Simulation summary

FeAl (Pm-3m) (in tension along [111], other stresses relaxed) was studied in r2SCAN (remark: a lower, probably false magnetic state was set aside; run without spin, though a magnetic state lies lower at the highest stress; past the first instability in r2SCAN), where its length of the most stretched Fe–Al bond at 32.5% tensile strain equals 3.259 angstrom.